First-principles data

Task: estimate the r2SCAN result for BaCaScNbO6 (F-43m).
Answer: highest Gamma-point phonon wavenumber of the calculated cell 843.0 1/cm

Q: What does QSGW give for ZnAl2SnN4 (Pm)?
A: The calculated VBM–CBM gap is 3.08 eV.

Task: estimate the vdW-DF2 result for Rb3AuCl2 (Immm).
Answer: electron effective mass m* 0.68 m0

Q: What does AM05 give for In3BAsSb3 (R3m)?
A: The calculated VBM–CBM gap is 0.00 eV.

Q: What does HSE06 give for Hg3Zn2STe4 (Cm)?
A: The ΔEf is -0.41 eV/atom.

Q: What does LDA give for Ti2RuRh (Fm-3m)?
A: The ΔEf is -0.73 eV/atom.

Task: estimate the PBEsol result for AgLi2PS4 (I-42m) (+4.5% shear strain between [100] and [001]) (remark: without LO-TO splitting).
Answer: highest optical phonon frequency at Γ 524 1/cm

Task: estimate the r2SCAN result for NiCu (I41/amd) (on the lattice of AuCu).
Answer: average nearest-neighbor distance 2.687 Å and avg. NN distance at the Ni site (12 neighbors) 2.748 Å

Task: estimate the HSE03 result for W3Mn (Cmmm) (remark: doubtful).
Answer: average volume per atom 15.7 Å³ per atom

Task: estimate the Stillinger-Weber (force field) result for Zn6SeTe5 (R3).
Answer: lowest zone-center optical phonon frequency (negative if imaginary) 63.18 1/cm

Q: What does r2SCAN+D4 give for Au2HgSiTe4 (I-42m)?
A: The ΔEf is -0.05 eV/atom.

Q: What does PET-OMat-S (machine-learned potential) give for Cd3Zn3S2Se4 (P3m1)?
A: The ΔEf is -0.65 eV/atom.

Task: estimate the SG4 result for TiIr2 (Cmmm).
Answer: ΔEf -0.78 eV/atom

Q: What does r2SCAN+rVV10 give for Sn3Te4 (R-3m)?
A: The lattice parameter a is 4.278 Å, the c-axis length is 42.30 Å, the crystal density is 6.440 g/cc and the average nearest-neighbor distance is 3.006 Å.

Q: What does PBEsol give for Zn3Al2O6 (R3m)?
A: The C13 is 115.0 GPa, the C33 is 326.0 GPa, the C44 is 49.39 GPa, the Poisson's ratio (Voigt–Reuss–Hill average) is 0.358, the speed of sound (longitudinal, polycrystalline) is 7.084 km/s and the vt (polycrystal) is 3.328 km/s.

Task: estimate the HSE12 result for SnGe (C2/m) (P = 2 GPa) (remark: doubtful).
Answer: calculated VBM–CBM gap 0.44 eV

Q: What does HSE06 give for KLiSnS2 (C2/m) (P = 4 GPa)?
A: The maximum first-shell K–neighbour separation r_max is 3.403 Å and the ΔV/V0 is -16.69 %.

Q: What does PET-OMat-S (machine-learned potential) give for HfGaAs (P4/nmm)?
A: The bulk elastic modulus is 94 GPa.

Task: estimate the r2SCAN+rVV10 result for Mg2CdZn3S6 (P3m1) (remark: doubtful: it includes the strain energy of another functional's geometry).
Answer: ΔEf -1.06 eV/atom

Task: estimate the PBEsol result for Li2Cd2PAs (R3m).
Answer: ΔEf -0.46 eV/atom

Q: What does r2SCAN+D3(BJ) give for Zr3S2Se4 (P-3m1) ((0001) biaxial strain, ε∥ = +2%, ε⊥ = 0)?
A: The lowest zone-center optical phonon frequency (negative if imaginary) is 19.38 1/cm.

As measured, CoF3 (R-3c) has a density of 3.89 g/cm³ (293 K).
Q: What does r2SCAN give for CoF3 (cobalt trifluoride) (R-3c)?
A: The crystal density is 4.106 g/cc and the average nearest-neighbor distance is 1.915 Å.

Task: estimate the PET-OMat-S (machine-learned potential) result for Cd3HgS2Se2 (R3m).
Answer: lowest zone-center optical phonon frequency (negative if imaginary) 23.27 1/cm

Q: What does HSE06+D3(BJ) give for MgV2Br6 (C2/m) (remark: not the ground state)?
A: The ΔEf is -1.72 eV/atom.